[r2SCAN+SOC] Mg4Rh2AuCu (space group R-3m, rhombohedral), neutral Rh-on-Cu antisite defect, calculated in a cell of 32 atoms: density of states within about 0.4 eV of the Fermi level = 0.311 states/eV per atom
[DFT-HSE06] ZrRhZnIn (space group F-43m), W substituting for Zr, 1 in 8: density of states within about 0.4 eV of the Fermi level = 0.185 states/eV per atom
[DFT-HSE06] C15 TiCo2, Ce-on-Ti substitution, sublattice concentration 1/8: density of states within about 0.4 eV of the Fermi level = 0.871 states/eV per atom
[r2SCAN+D3(BJ)] 4Ha-niobium(IV) selenide, N-on-Se substitution (site 3 of 4), sublattice concentration 1/24: density of states within about 0.4 eV of the Fermi level = 0.694 states/eV per atom